Simulation summary

[LDA] Li₃MgAl₄ (space group P4̄m2, no. 115): DOS within ~0.4 eV of EF = 0.342 states/eV per atom
[r2SCAN] TiCoAl (space group I4mm), neutral Ti vacancy, 27-atom cell: DOS within ~0.4 eV of EF = 0.813 states/eV per atom
[MS-B86bl] Ta₃Nb₄C₃N₄ (space group P3m1, no. 156), S substitutional on N (S_N) (site 3 of 4), doped with 25% sulfur: DOS within ~0.4 eV of EF = 0.391 states/eV per atom
[r2SCAN+SOC] PtNiCuAl₃ (space group P3m1, no. 156): DOS within ~0.4 eV of EF = 0.258 states/eV per atom